{"compound": "W5Mo2", "space_group": "C2/m", "system": "(110) surface, 4.3 Å film", "method": "DFT-PBEsol", "electronic DOS in a window of about ±0.2 eV centered on the Fermi energy [states/eV per atom]": 1.030}
{"compound": "Na₆SiTe", "space_group": "P6̄m2", "system": "(112̄0) facet, 5.3 Å thick", "method": "DFT-PBE", "electronic DOS in a window of about ±0.2 eV centered on the Fermi energy [states/eV per atom]": 0.235}
{"compound": "lithium gallium germanide (LiGaGe)", "space_group": "P6₃mc", "method": "DFT (LDA)", "remark": "doubtful", "electronic DOS in a window of about ±0.2 eV centered on the Fermi energy [states/eV per atom]": 0.075}
{"compound": "platinum palladium silicide (PtPdSi₂)", "space_group": "Pmn2₁", "system": "(100) facet, 8.8 Å thick", "method": "DFT-PBEsol", "electronic DOS in a window of about ±0.2 eV centered on the Fermi energy [states/eV per atom]": 0.378}
{"compound": "molybdenum arsenide (MoAs₂)", "space_group": "C2/m", "system": "(100) facet, 7.9 Å thick", "method": "DFT-PBEsol", "electronic DOS in a window of about ±0.2 eV centered on the Fermi energy [states/eV per atom]": 0.653}
{"compound": "B2 MnPd", "system": "(110) facet, 17.4 Å thick", "method": "DFT-r2SCAN", "remark": "not the ground state", "electronic DOS in a window of about ±0.2 eV centered on the Fermi energy [states/eV per atom]": 0.433, "spin polarization ratio near the Fermi energy [%]": -33.36, "largest on-site spin moment [μ_B]": 4.247}
{"compound": "ruthenium nickel silicide (RuNiSi₂)", "system": "(110)-oriented slab, ~8 Å thick, outermost Ru replaced by Co", "method": "DFT-PBEsol", "electronic DOS in a window of about ±0.2 eV centered on the Fermi energy [states/eV per atom]": 0.530}
{"compound": "iridium telluride (IrTe₂)", "space_group": "C2/m", "system": "(110) facet, 9.3 Å thick", "method": "DFT-PBEsol", "electronic DOS in a window of about ±0.2 eV centered on the Fermi energy [states/eV per atom]": 0.546}
{"compound": "RuO2", "space_group": "P42/mnm", "system": "(001) surface, 7.7 Å film", "method": "r2SCAN+rVV10", "electronic DOS in a window of about ±0.2 eV centered on the Fermi energy [states/eV per atom]": 0.482}
{"compound": "orthorhombic NiGe", "space_group": "Pnma", "method": "DFT-PBEsol", "electronic DOS in a window of about ±0.2 eV centered on the Fermi energy [states/eV per atom]": 0.297}
{"compound": "Li5In4", "space_group": "P-3m1", "system": "(10-10) surface, 8.2 Å film", "method": "DFT-PBEsol", "remark": "doubtful: the cells may differ in a second way, such as a distortion that only some of them made, so their differences needn't come from the stated change", "electronic DOS in a window of about ±0.2 eV centered on the Fermi energy [states/eV per atom]": 0.328}
{"compound": "TaWN2", "space_group": "P3m1", "system": "(11-20) surface, 9.1 Å film", "method": "DFT-PBE", "electronic DOS in a window of about ±0.2 eV centered on the Fermi energy [states/eV per atom]": 0.421}
{"compound": "tantalum manganese germanide (TaMnGe₄)", "space_group": "C2/m", "system": "(100) facet, 12.2 Å thick", "method": "DFT (LDA)", "electronic DOS in a window of about ±0.2 eV centered on the Fermi energy [states/eV per atom]": 0.634, "spin polarization ratio near the Fermi energy [%]": 12.92, "largest on-site spin moment [μ_B]": 1.255}
{"compound": "gamma-TiAl", "system": "(110) facet, 5.9 Å thick", "method": "DFT-PBEsol", "electronic DOS in a window of about ±0.2 eV centered on the Fermi energy [states/eV per atom]": 1.240}
{"compound": "δ-AuSn", "space_group": "P6₃/mmc", "system": "(101̄0) facet, 18.8 Å thick", "method": "DFT-PBE", "remark": "doubtful", "electronic DOS in a window of about ±0.2 eV centered on the Fermi energy [states/eV per atom]": 0.350}
{"compound": "InBi intermetallic", "space_group": "P4/nmm", "system": "(100) facet, 7.4 Å thick", "method": "DFT-PBEsol", "remark": "doubtful", "electronic DOS in a window of about ±0.2 eV centered on the Fermi energy [states/eV per atom]": 0.571}
{"compound": "CaFe₂PAs", "space_group": "I4mm", "system": "(100) facet, 7.7 Å thick", "method": "DFT-PBE", "remark": "doubtful", "electronic DOS in a window of about ±0.2 eV centered on the Fermi energy [states/eV per atom]": 0.875}
{"compound": "LiCoAs", "space_group": "P4/nmm", "method": "DFT-PBEsol", "electronic DOS in a window of about ±0.2 eV centered on the Fermi energy [states/eV per atom]": 0.718}
{"compound": "TiP-type HfAs", "space_group": "P63/mmc", "system": "(11-20) surface, 9.4 Å film", "method": "DFT-PBEsol", "electronic DOS in a window of about ±0.2 eV centered on the Fermi energy [states/eV per atom]": 0.539}
{"compound": "Cu2Sb-type MnAlGe", "space_group": "P4/nmm", "system": "(100) facet, 9.6 Å thick", "method": "DFT-PBEsol", "electronic DOS in a window of about ±0.2 eV centered on the Fermi energy [states/eV per atom]": 0.558, "spin polarization ratio near the Fermi energy [%]": -13.22, "largest on-site spin moment [μ_B]": 2.522}
{"compound": "B20 RhSn", "system": "(001) facet, 7.7 Å thick", "method": "DFT-PBE", "electronic DOS in a window of about ±0.2 eV centered on the Fermi energy [states/eV per atom]": 0.619}
{"compound": "rock salt ZrN", "space_group": "Fm3̄m", "system": "(001) facet, 13.7 Å thick", "method": "DFT-PBE", "electronic DOS in a window of about ±0.2 eV centered on the Fermi energy [states/eV per atom]": 0.291}
{"compound": "lanthanum manganese silicide (LaMn₂Si₂)", "space_group": "I4/mmm", "system": "(101) facet, 3.7 Å thick", "method": "DFT-PBEsol", "electronic DOS in a window of about ±0.2 eV centered on the Fermi energy [states/eV per atom]": 0.850, "spin polarization ratio near the Fermi energy [%]": 0.65, "largest on-site spin moment [μ_B]": 2.772}
{"compound": "TaWGe₂Si₂", "system": "(100)-oriented slab, film thickness ~8 Å, plane indexed on the ordered lattice", "method": "RPBE", "remark": "doubtful", "electronic DOS in a window of about ±0.2 eV centered on the Fermi energy [states/eV per atom]": 0.682}
{"compound": "rock salt LuBi", "system": "(001) facet, 12.4 Å thick", "method": "revPBE", "electronic DOS in a window of about ±0.2 eV centered on the Fermi energy [states/eV per atom]": 0.135}
{"compound": "titanium molybdenum nitride (Ti₃MoN₂)", "space_group": "Imm2", "system": "(010) facet, 6.3 Å thick", "method": "DFT-PBE", "electronic DOS in a window of about ±0.2 eV centered on the Fermi energy [states/eV per atom]": 1.033}
{"compound": "RhCo", "space_group": "R-3m", "system": "(11-20) surface, 6.5 Å film", "method": "DFT-PBE", "electronic DOS in a window of about ±0.2 eV centered on the Fermi energy [states/eV per atom]": 1.455, "spin polarization ratio near the Fermi energy [%]": -22.96, "largest on-site spin moment [μ_B]": 1.946}
{"compound": "Fe3Co2Pt", "space_group": "P4/mmm", "method": "DFT (LDA)", "electronic DOS in a window of about ±0.2 eV centered on the Fermi energy [states/eV per atom]": 0.769, "spin polarization ratio near the Fermi energy [%]": -55.05, "largest on-site spin moment [μ_B]": 2.849}
{"compound": "Nb2AsP", "space_group": "Imm2", "system": "(010) surface, 8.5 Å film", "method": "DFT-PBEsol", "electronic DOS in a window of about ±0.2 eV centered on the Fermi energy [states/eV per atom]": 0.715}
{"compound": "vanadium boride (VB₂)", "system": "(112̄0)-oriented slab, ~8 Å thick, outermost V replaced by Ta", "method": "DFT-r2SCAN", "electronic DOS in a window of about ±0.2 eV centered on the Fermi energy [states/eV per atom]": 0.235}
{"compound": "scandium vanadium silicide (ScVSi₄)", "system": "(110)-oriented slab, film thickness ~8 Å, plane indexed on the ordered lattice, La replacing the outermost Sc atoms", "method": "DFT-PBEsol", "remark": "doubtful: the cells may differ in a second way, such as a distortion that only some of them made, so their differences needn't come from the stated change", "electronic DOS in a window of about ±0.2 eV centered on the Fermi energy [states/eV per atom]": 0.642, "spin polarization ratio near the Fermi energy [%]": 2.74, "largest on-site spin moment [μ_B]": 0.817}
{"compound": "calcium beryllium germanide (CaBe₂Ge₂)", "space_group": "P4/nmm", "method": "PBE+D3(BJ)", "electronic DOS in a window of about ±0.2 eV centered on the Fermi energy [states/eV per atom]": 0.171}